DFT results

PBEsol run on KCdSbCl6 [P312, No. 149] finished: static relative permittivity = 11.0